Calculated properties

When a nearest-neighbor F_O–Fᵢ pair in monoclinic zirconium(IV) oxide (P2₁/c, no. 14) (charge +1, spin 1/2, on the O site with 3 Zr at a mean 2.09 Å, about C1 symmetry, nucleus: Zr with 7 O at 2.06 to 2.27 Å, 2.16 Å from the atom with the most spin) is calculated with PBEsol on HSE06 geometries (remark: the isotropic part is numerically unsure by about 3 MHz; the isotropic part lacks core polarization), the ⁹¹Zr Fermi contact term A_iso is 8.22 MHz.